formula  space group  case  method  calculated direct band gap [eV]  experimental value
zincblende MgSe  No. 216  [001], [110] shear strain component = +1.2%  SCAN0  4.616  unstrained MgSe (zinc blende, F-43m): band gap 4.05 eV (300 K)
monoclinic Rb$_{2}$KInBr$_{4}$  No. 10  under uniaxial strain of -1% in the [001] direction  sX-LDA  3.523  -
AlSCl  P3m1  -  LAK  4.971  -
rhombohedral Si$_{2}$Br  No. 166  -  HSE06  2.317  -